Computed values

| crystal | case | method | remark | result |
|---|---|---|---|---|
| amorphous indium zinc oxide with an atomic In:Zn ratio of 5:1 | In atom (neighbours O at 2.16, 2.17, 2.18, 2.19, 2.24 and 2.27 Å; nearest metal In at 3.01 Å), non-defective cell, melt-quench realization 3 | LAK ΔSCF on r²SCAN geometries | not checked against measurements; a learned potential made the glass | In 3d chemical shift in binding energy, referenced to the average of all In sites in the defect-free film -0.10 eV |
| amorphous 5:1:6 indium-gallium-zinc oxide | In atom (with a share of the trapped electrons; neighbours O at 2.25, 2.26, 2.34, 2.34 and 2.43 Å; nearest metal Zn at 2.97 Å; 2.41 Å from the defect) at interstitial H (charge -1; as a hydroxyl; nearest metals Zn at 2.4 Å, In at 2.4 Å, Zn at 2.4 Å, In at 2.5 Å and Zn at 2.9 Å) | r²SCAN ΔSCF | not checked against measurements; a learned potential made the glass; the structure isn't a minimum in HSE06; it may ionize in a larger cell; metals trap two of the electrons, and in HSE06 such forms are almost never as stable as charge +1; without the cell's charged background, about 0.2 eV higher per unit of positive charge | In 3d chemical shift in binding energy, referenced to the average of all In sites in the defect-free film -0.73 eV |
| amorphous indium zinc oxide with an atomic In:Zn ratio of 1:1 | In atom (neighbours O at 2.13, 2.14, 2.15, 2.15, 2.27 and 2.51 Å; nearest metal In at 3.24 Å; 2.68 Å from the defect) at interstitial H (charge +1; as a hydroxyl; nearest metals In at 2.6 Å, In at 2.7 Å, In at 2.7 Å, In at 2.8 Å and In at 2.9 Å) | HSE06 ΔSCF on r²SCAN geometries | not checked against measurements; a learned potential made the glass; without the cell's charged background, about 0.2 eV higher per unit of positive charge | In 3d chemical shift in binding energy, referenced to the average of all In sites in the defect-free film 0.50 eV |
| amorphous indium zinc oxide with an atomic In:Zn ratio of 2:1 | In atom (neighbours O at 2.01, 2.12, 2.34, 2.46 and 2.57 Å; H at 1.73 Å; nearest metal Zn at 3.09 Å; 1.73 Å from the defect) at interstitial H (charge -1; as H on metal; nearest metals In at 1.7 Å, Zn at 1.8 Å, In at 2.1 Å, In at 3.3 Å and In at 3.4 Å) | LAK ΔSCF on r²SCAN geometries | not checked against measurements; a learned potential made the glass; usually not the lowest form at this charge; without the cell's charged background, about 0.2 eV higher per unit of positive charge | In 3d chemical shift in binding energy, referenced to the average of all In sites in the defect-free film -0.11 eV |
| a-InGaZnO4 (cooling rate 3 K/ps) | In atom (neighbours O at 2.13, 2.16, 2.18 and 2.19 Å; H at 1.78 Å; nearest metal Zn at 3.13 Å; 1.78 Å from the defect) at interstitial H (charge -1; as H on metal; nearest metals In at 1.8 Å, Zn at 2.5 Å, Ga at 2.9 Å, In at 3.1 Å and Ga at 3.1 Å) | HSE06 ΔSCF on r²SCAN geometries | not checked against measurements; a learned potential made the glass; usually not the lowest form at this charge; includes a lasting rearrangement of the glass; without the cell's charged background, about 0.2 eV higher per unit of positive charge | In 3d chemical shift in binding energy, referenced to the average of all In sites in the defect-free film -0.28 eV |
| amorphous indium gallium oxide with an atomic In:Ga ratio of 1:1 | metal atom (of those within 4 Å) whose 1s level changes most at an O vacancy (charge +2) | r²SCAN ΔSCF | not checked against measurements; a learned potential made the glass; without the cell's charged background, about 0.2 eV higher per unit of positive charge; some sites aren't minima in HSE06; some sites include a lasting rearrangement of the glass | ΔE_B(In 3d) relative to the In average in the defect-free film (mean of 27 sites where the atom is In) 0.29 eV; lowest In 3d binding energy shift among 27 In sites with respect to the In average in the defect-free film -0.64 eV; In 3d core-level binding energy shift relative to the In average in the defect-free film (maximum over 27 sites where the atom is In) 0.88 eV; In 3d core-level shift (CLS) averaged over the 4 sites with 4 O as bonded neighbours and referenced to the mean In binding energy in the defect-free film 0.59 eV; In 3d core-level shift (CLS) averaged over the 16 sites with 5 O as bonded neighbours and referenced to the mean In binding energy in the defect-free film 0.37 eV; In 3d core-level shift (CLS) averaged over the 7 sites with 6 O as bonded neighbours and referenced to the mean In binding energy in the defect-free film -0.06 eV |
| amorphous 3:1:2 indium-gallium-zinc oxide | In atom (neighbours O at 2.10, 2.20, 2.23, 2.24 and 2.25 Å; H at 1.96 Å; nearest metal Zn at 3.08 Å; 1.96 Å from the defect) at an O vacancy with one H 4.4 Å away (charge -1; as H on metal; the missing O was bonded to 3 In; the metals nearest to the vacant site are In at 1.5 Å, In at 2.2 Å, Ga at 2.5 Å, In at 2.7 Å and In at 3.5 Å) | HSE06 ΔSCF on r²SCAN geometries | not checked against measurements; a learned potential made the glass; it may ionize in a larger cell; metals trap two of the electrons, and in HSE06 such forms are almost never as stable as charge +1; includes a lasting rearrangement of the glass; without the cell's charged background, about 0.2 eV higher per unit of positive charge | In 3d chemical shift in binding energy, referenced to the average of all In sites in the defect-free film -0.11 eV |
| amorphous 3:1:1 indium-gallium-zinc oxide | In atom (with a share of the trapped electrons; neighbours O at 2.16, 2.18, 2.31 and 2.57 Å; nearest metal Zn at 2.68 Å; 2.62 Å from the defect) at an O vacancy holding one H (charge -1; as H on metal; the missing O was bonded to 2 In and 2 Zn; nearest metals Zn at 1.8 Å, Zn at 1.9 Å, In at 2.1 Å, In at 2.6 Å and Zn at 3.7 Å) | HSE06 ΔSCF on r²SCAN geometries | not checked against measurements; a learned potential made the glass; it may ionize in a larger cell; metals trap two of the electrons, and in HSE06 such forms are almost never as stable as charge +1; without the cell's charged background, about 0.2 eV higher per unit of positive charge | In 3d chemical shift in binding energy, referenced to the average of all In sites in the defect-free film -0.80 eV |